Simulation summary

compound & case & functional & internuclear separation R(Cu–P) [Å] \\
\hline
gaseous Cu(PMe3)⁻ & singlet, in loosely held pieces, anion of: (trimethylphosphine)copper & ωB97X-D3(BJ) & 4.771 \\